Simulation summary

LDA predicts that the point defect Va_Nb^× in aluminum niobate (F-43m, cubic) (periodic cell with 24 atoms) has a net magnetic moment of the simulation cell (spin only) of 5 μ_B and a largest on-site spin moment of 0.669 μ_B.